Simulation summary

A (11-20)-oriented surface of rhombohedral LaFe12B6 (lanthanum iron boride) (space group R-3m) (3 Fe termination above 2 Fe and, on the other side, LaFe2B2 termination above 3 Fe) was studied in DFT-r2SCAN, where its mean surface energy equals 2.34 J/m² and its mean tensile surface stress averaged over directions equals 1.2 N/m.

A (01-18)-oriented surface of rhombohedral ordered Mg0.5Zn0.5HfRh2 (space group R-3m) (MgHf2Rh4Zn termination above MgHf2Rh4Zn) was studied in DFT-r2SCAN, where its work function equals 4.33 eV.

A (011)-oriented surface of triclinic Ba3Ge2B6O16 (space group P-1) (O termination above O and B, from the bulk band edges) was studied in DFT-r2SCAN, where its electron affinity equals 1.66 eV.

The (0001) surface of Sr9Sn3O2 (space group P-3m1) (ending in Sr3Sn over O, Sr3Sn and O) was studied in DFT-r2SCAN, where its work function equals 3.14 eV.

Within DFT-HSE06, a (100)-oriented surface of elpasolite FeKRb2F6 (KFeF4 termination above F, from the bulk band edges) is found to have an ionization energy of 7.59 eV.

Be on B's site in NdGa3(BO3)4 (space group R32) (site 9e at 0.44 0 0.5, in the growth that favours it most) was studied in r2SCAN with HSE06 band edges (remark: further charges may be stable), where its formation energy with Fermi level at valence band top (charge 0) equals 2.46 eV and its formation energy with Fermi level at valence band top (charge -1) equals 3.84 eV.

Within r2SCAN with HSE06 band edges, a vacant Sr site (VSr) in monoclinic Sr9Cu2Zn4O14 (strontium copper zinc oxide) (space group C2/m) (Wyckoff position 4i (0.19, 0, 0.07)) (remark: further charges may be stable) is found to have a transition level above valence band (-1/-2) of 1.41 eV and a transition level below conduction band (-1/-2) of 2.22 eV.

C on O's site in scheelite-type SrMoO4 (space group I41/a) (in the growth that favours it most) was studied in r2SCAN with HSE06 band edges (remark: further charges may be stable), where its formation energy with Fermi level at valence band top (charge -2) equals 12.52 eV.

orthorhombic Sc3Te (scandium telluride) (space group Cmcm) was studied in DFT-r2SCAN, where its volume equals 23.7 Å³ per atom.

Within DFT-HSE06, Li replacing Ca (LiCa) in monoclinic Ca2BiGaO6 (calcium bismuth gallium oxide) (space group P21/c) is found to have a transition level above valence band (+3/-1) of 1.00 eV and a transition level below conduction band (+3/-1) of 1.75 eV.

A (10-10)-oriented surface of trigonal SrSbAsO6 (space group P312) (2 O termination above As, from the bulk band edges) was studied in DFT-r2SCAN, where its electron affinity equals 4.99 eV.

F replacing O (FO) in monoclinic magnesium metaphosphate (space group C2/c) (8f (0.03, 0.38, 0.4), growth conditions giving the lowest defect formation energy) was studied in r2SCAN with HSE06 band edges, where its formation energy with Fermi level in mid gap equals 1.09 eV.

Within DFT-r2SCAN, a (001)-oriented surface of monoclinic GdO2 (gadolinium oxide) (space group C2/m) (O termination above Gd, from the bulk band edges) is found to have an electron affinity of 1.77 eV.

Within DFT-r2SCAN, a neutral vacant Al site (VAl) in tetragonal lanthanum aluminium oxide (space group I4/mcm) (Al-rich regime) is found to have a formation energy of 12.99 eV.

Within DFT-r2SCAN, Si on C's site next to interstitial F in 4H-SiC (space group P63mc) is found to have a metastable transition level above valence band (+3/+2) of 0.54 eV, a metastable transition level above valence band (+2/+1) of -0.13 eV, a metastable transition level above valence band (+1/0) of 1.40 eV and a metastable transition level above valence band (0/-1) of 0.88 eV.

Within DFT-r2SCAN, a (101)-oriented surface of tetragonal SrZn2Ge2 (strontium zinc germanide) (space group I4/mmm) (Zn termination above Ge) is found to have a work function of 4.54 eV.